Calculated properties

With MEAM (force field), we obtain for the (001) surface of Mn6Co5Ni in Immm (18.0 Å film) an E<sub>surf</sub> of 1.5 J m-2. Calculations on the (10-10) surface plane of trigonal CdSe<sub>3</sub>Zn<sub>2</sub> in P31m (6.1 Å thin film) with hybrid DFT (HSE06) yield an E<sub>surf</sub> of 0.3 J m-2. With hybrid DFT (HSE06), we obtain for the (101) surface of Sc5Pd4Zn in P4/mmm (9.6 Å film) (remark: doubtful: it includes the strain energy of another functional's geometry) an E<sub>surf</sub> of 1.6 J m-2. Calculations on the (1 1 0) surface plane of tetragonal ordered Hf<sub>0.25</sub>Zr<sub>0.75</sub>N in P4/mmm (9.1 Å thin film) with PET-OMAD-S (machine-learned potential) yield an E<sub>surf</sub> of 1.4 J m-2. Calculations on the (1 1 0) surface plane of tetragonal BaCa<sub>2</sub>Mg in P4/mmm (5.5 Å thin film) with WC (remark: doubtful: it includes the strain energy of another functional's geometry) yield an E<sub>surf</sub> of 0.5 J m-2. Calculations on the (1 1 0) surface plane of tetragonal Al<sub>4</sub>HfIr<sub>5</sub> in P4/mmm (4.2 Å thin film) with DFT-PBEsol yield an E<sub>surf</sub> of 2.5 J m-2. With MS-PBEl, we obtain for the (110) surface of SnTe3 in P4/mmm (9.4 Å film) (remark: doubtful: it includes the strain energy of another functional's geometry) an E<sub>surf</sub> of 0.1 J m-2. With DFT (r2SCAN), we obtain for the (1 1 0) surface plane of tetragonal Au<sub>2</sub>CuTa in P4/mmm (4.1 Å thin film) an E<sub>surf</sub> of 1.6 J m-2. Calculations on the (10-10) surface plane of trigonal MgO<sub>6</sub>Sc<sub>2</sub>Sn in P-3m1 (11.6 Å thin film) with HSEsol (remark: doubtful: it includes the strain energy of another functional's geometry) yield an E<sub>surf</sub> of 0.8 J m-2. With hybrid DFT (HSE06), we obtain for the (110) surface of TaPt in Pmma (8.7 Å film) (remark: doubtful: it includes the strain energy of another functional's geometry) an E<sub>surf</sub> of 2.9 J m-2. Calculations on the (0 1 0) surface plane of orthorhombic IrSn<sub>4</sub> in Ccce (23.0 Å thin film) with DFT-PBEsol yield an E<sub>surf</sub> of 0.7 J m-2. Calculations on the (1 0 0) surface plane of orthorhombic Al<sub>4</sub>MgY in Immm (11.2 Å thin film) with MS-B86bl (remark: doubtful: it includes the strain energy of another functional's geometry) yield an E<sub>surf</sub> of 1.1 J m-2. Calculations on the (1 0 0) surface plane of tetragonal CdSTe<sub>2</sub>Zn<sub>2</sub> in I-4m2 (4.2 Å thin film) with PET-OMAD-S (machine-learned potential) yield an E<sub>surf</sub> of 0.2 J m-2. With vdW-DF2, we obtain for the (1 0 0) surface plane of tetragonal NbSiY in I4/mmm (7.9 Å thin film) (remark: doubtful: it includes the strain energy of another functional's geometry) an E<sub>surf</sub> of 1.6 J m-2. Calculations on the (100) surface of TaVO5 in P4/n (13.6 Å film) with DFT-PBEsol yield an E<sub>surf</sub> of 0.7 J m-2. Calculations on the (11-20) surface plane of hexagonal Mg<sub>2</sub>RuSn in P6<sub>3</sub>/mmc (9.1 Å thin film) with MACE-MPA-0 (machine-learned potential) yield an E<sub>surf</sub> of 0.9 J m-2. With hybrid DFT (HSE06), we obtain for the (1 0 0) surface plane of tetragonal MgSSe<sub>2</sub>Zn<sub>2</sub> in I-4m2 (7.9 Å thin film) an E<sub>surf</sub> of 0.4 J m-2. With r²SCAN+rVV10, we obtain for the (1 0 0) surface plane of monoclinic IrSi in P2<sub>1</sub>/c (12.6 Å thin film) (remark: doubtful: it includes the strain energy of another functional's geometry) an E<sub>surf</sub> of 2.1 J m-2. With DFT-PBEsol, we obtain for the (100) surface of Mn4GaAl in Cmmm (3.9 Å film) (remark: doubtful) an E<sub>surf</sub> of 2.4 J m-2. Calculations on the (11-20) surface plane of CGaV2 MAX phase (thickness t = 7.3 Å) with DFT (r2SCAN) yield an E<sub>surf</sub> of 2.8 J m-2. With SCAN+rVV10, we obtain for the (1 0 0) surface plane of tetragonal ordered Hf<sub>0.5</sub>Ti<sub>0.5</sub>B<sub>2</sub> in I-4m2 (4.8 Å thin film) (remark: doubtful: it includes the strain energy of another functional's geometry) an E<sub>surf</sub> of 4.1 J m-2. With N12, we obtain for the (10-11) surface plane of rhombohedral ordered Sr<sub>0.5</sub>Ca<sub>0.5</sub>Sn<sub>3</sub> in R-3m (11.5 Å thin film) (remark: doubtful: it includes the strain energy of another functional's geometry) an E<sub>surf</sub> of 0.4 J m-2. Calculations on the (1 0 0) surface plane of tetragonal HfSe in I4<sub>1</sub>md (8.8 Å thin film) with DFT (r2SCAN) yield an E<sub>surf</sub> of 1.5 J m-2. Calculations on the (0 0 1) surface plane of orthorhombic InPdSr in Pnma (4.2 Å thin film) with PET-OMat-S (machine-learned potential) yield an E<sub>surf</sub> of 0.6 J m-2. Calculations on the (1 0 0) surface plane of monoclinic Co<sub>4</sub>FeNi<sub>8</sub> in C2/m (11.6 Å thin film) with EAM (force field) yield an E<sub>surf</sub> of 2.2 J m-2. Calculations on the (1 1 0) surface plane of cubic HfSeTe in F-43m (11.0 Å thin film) with hybrid DFT (HSE06) (remark: doubtful: it includes the strain energy of another functional's geometry) yield an E<sub>surf</sub> of 0.4 J m-2. With hybrid DFT (HSE06), we obtain for the (1 0 1) surface plane of tetragonal La<sub>2</sub>O<sub>2</sub>Sb in I4/mmm (11.5 Å thin film) (remark: doubtful: it includes the strain energy of another functional's geometry) an E<sub>surf</sub> of 0.6 J m-2. With DFT (r2SCAN), we obtain for the (1 0 0) surface plane of tetragonal AsLaNiRhSn in P4/nmm (4.3 Å thin film) an E<sub>surf</sub> of 1.0 J m-2. Calculations on the (1 0 0) surface plane of tetragonal Ni<sub>2</sub>Si<sub>2</sub>Ti in P4/nmm (5.4 Å thin film) with DFT (r2SCAN) yield an E<sub>surf</sub> of 2.1 J m-2. With BEEF-vdW, we obtain for the (11-20) surface plane of O3-NaS<sub>2</sub>Ti (13.9 Å thin film) (remark: doubtful: it includes the strain energy of another functional's geometry) an E<sub>surf</sub> of 0.6 J m-2. With DFT (r2SCAN), we obtain for the (11-20) surface plane of rhombohedral MgPb<sub>3</sub>S<sub>2</sub>Se<sub>2</sub> in R3m (4.1 Å thin film) (remark: doubtful: it includes the strain energy of another functional's geometry) an E<sub>surf</sub> of 0.2 J m-2. Calculations on the (110) surface of Ti2Pt2InBi in I-42d (6.6 Å film) with DFT-PBEsol yield an E<sub>surf</sub> of 1.6 J m-2.